When the gas-phase reaction SiH(CH3)(NH2)2 + NH3 → SiH(NH2)3 + CH4 is calculated with transition-state theory with Eckart tunneling on ωB97M-V//ωB97X-D3(BJ) (remark: this method missed its lab check on rates), the common logarithm of the high-pressure limiting rate coefficient in cm³ molecule⁻¹ s⁻¹ at 100 °C is -37.6, the common logarithm of the high-pressure limiting rate coefficient in cm³ molecule⁻¹ s⁻¹ at 200 °C is -32.9, the common logarithm of the high-pressure limiting rate coefficient in cm³ molecule⁻¹ s⁻¹ at 300 °C is -29.7 and the common logarithm of the high-pressure limiting rate coefficient in cm³ molecule⁻¹ s⁻¹ at 400 °C is -27.4.
We ran r2SCAN molecular dynamics on the recoil ejection of In from the surface of bare bixbyite In2O3(111) (kick along the outward normal to the In atom, which has 5 In-O bonds to the surface and lies 0.87 Å below the highest atom, 1.78 nm² cell at 0 K, one trajectory after a recoil of 15.89 eV) and found that its potential energy gained by the system at time 90.52 fs is 9.23 eV, its potential energy gained by the system at time 108.52 fs is 9.94 eV, its potential energy gained by the system at time 126.52 fs is 10.53 eV, its potential energy gained by the system at time 147.52 fs is 11.06 eV and its potential energy gained by the system at time 168.52 fs is 11.30 eV.
When an extra Sr atom in amorphous Ta2O5 (Fermi level at mid-gap) is calculated with r2SCAN+rVV10 on r2SCAN geometries (remark: not checked against measurements; a learned potential made the glass), the minimum-energy charge state q is 2 e.
When the ligand transfer F* + SiHCl(CH3)2 → H* + SiFCl(CH3)2, which hands H to a top Si atom (originally bonded to 3 O and 1 F) on a-SiO2 with an areal fluorine density of 4.1×10¹⁴ cm⁻² (in-plane supercell area: 1.45 nm2) is calculated with transition-state theory on ωB97M-V//r2SCAN+rVV10 (remark: r2SCAN+rVV10 missed its lab check on barriers; one patch of a glass that a learned potential made; the surface is metastable, as it has a lower form), the log10 r (r in s⁻¹ per free site) from the gas phase at 1 Torr, 150 °C is -17.2, the log10 r (r in s⁻¹ per free site) from the gas phase at 1 Torr, 250 °C is -13.8, the log10 r (r in s⁻¹ per free site) from the gas phase at 1 Torr, 350 °C is -11.5, the common logarithm of the elementary-step rate constant in s⁻¹ at 150 °C, referenced to the adsorbed state is -10.9, the common logarithm of the elementary-step rate constant in s⁻¹ at 250 °C, referenced to the adsorbed state is -6.5 and the common logarithm of the elementary-step rate constant in s⁻¹ at 350 °C, referenced to the adsorbed state is -3.6.
We ran HSE06 ΔSCF on r2SCAN geometries on an In atom (with a share of the trapped electrons; neighbours O at 2.10, 2.17, 2.20, 2.24 and 2.32 Å; nearest metal In at 2.86 Å; 1.98 Å from the defect) at an O vacancy with one H 2.6 Å away (charge -1; as H on metal; the missing O was bonded to 2 In and 2 Zn; the metals nearest to the vacant site are In at 1.6 Å, In at 2.0 Å, Zn at 2.2 Å, Zn at 2.3 Å and Ga at 3.4 Å) in amorphous InGaZnO4 of low density (5.24 g/cm³) (remark: not checked against measurements; a learned potential made the glass; metals trap two of the electrons, and in HSE06 such forms are almost never as stable as charge +1; without the cell's charged background, about 0.2 eV higher per unit of positive charge) and found that its EB(In 3d) − ⟨EB(In 3d, defect-free film)⟩ is -0.78 eV.
We ran RPBE-D3//r2SCAN+rVV10 on NH2 adsorbed on bare anatase TiO2(001) (coverage 0.78 per nm², intact) (remark: not checked against measurements; the real surface's reconstruction is left out; the surface is metastable, as it has a lower form; a bond of the surface opens) and found that its adsorption energy, defined as E(adsorbate/surface) − E(surface) − E(free adsorbate) is -1.56 eV.
We ran r2SCAN with semicore states on an O atom (bonded to 3 In and 1 Zn at 1.93 to 2.22 Å) in non-crystalline In–Ga–Zn oxide with [In]:[Ga]:[Zn] = 3:1:1 (defect-free, melt-quenched sample 5) (remark: such values missed their lab check; a learned potential made the glass) and found that its ¹⁷O quadrupolar coupling constant C_Q is -2.09 MHz.
When H_i-H_i in ordered Hf0.5Zr0.5O2 [Pc] (polar orthorhombic phase, Hf and Zr in alternate (001) planes, charge -2, C1 symmetry, local vibrational mode: the 5th highest of 6, shared by the defect's H and H) is calculated with r²SCAN, the ω_harm is 1045 cm^-1.